Simulation summary

clean (100) surface of TiN, reaction [C4H7O]* + Hf(NMe2)4 → NMe2* + [C4H7O]Hf(NMe2)3* (Hf(NMe2)4 = tetrakis(dimethylamido)hafnium) at a full inhibitor layer of butanal (bound by butanal → C4H7O* + ½ H2; 5.6 per nm²), less one molecule per cell,, surface cell area 1.78 nm²; r²SCAN+rVV10 (remark: not checked against measurements; an unconfirmed saddle); apparent activation energy relative to the separated reactants: 0.79 eV; surface reaction barrier starting from the adsorbed state: 1.63 eV